Within r2SCAN meta-GGA, NaInSnF6 (P42nm) is found to have a shortest In–F bond length of 2.05 Å, a shortest Na–F bond length of 2.22 Å and a shortest Sn–F bond length of 2.24 Å. orthorhombic BaCaCuGeSi2 (Fmmm, orthorhombic) was studied in r2SCAN meta-GGA, where its shortest Cu–Si bond length equals 2.30 Å, its shortest Ge–Si bond length equals 2.44 Å, its shortest Ca–Ge bond length equals 3.27 Å and its shortest Ba–Ge bond length equals 3.37 Å. Within r2SCAN+rVV10, trigonal Rb3Ag2PdBr9 (P-3m1, trigonal) is found to have a shortest Pd–Br bond length of 2.55 Å, a shortest Ag–Br bond length of 2.67 Å and a shortest Rb–Br bond length of 3.67 Å. Within r2SCAN meta-GGA, La4Ru2In5 (P2/m) is found to have a shortest La–Ru bond length of 2.77 Å, a shortest Ru–In bond length of 2.89 Å and a shortest In–In distance of 2.99 Å. monoclinic Pd2Bi5 (C2/c, monoclinic) was studied in r2SCAN+rVV10, where its shortest Pd–Bi bond length equals 2.81 Å. Mg3Ga2 (R-3c) was studied in r2SCAN meta-GGA, where its shortest Ga–Ga distance equals 2.68 Å and its shortest Mg–Ga bond length equals 2.76 Å. orthorhombic La5RuZn2 (Pbam, orthorhombic) was studied in r2SCAN meta-GGA, where its shortest La–Ru bond length equals 2.63 Å and its shortest La–Zn bond length equals 3.11 Å. cubic HfPtSn (F-43m, cubic) was studied in r2SCAN meta-GGA, where its shortest Hf–Pt bond length equals 2.75 Å and its shortest Pt–Sn bond length equals 2.75 Å.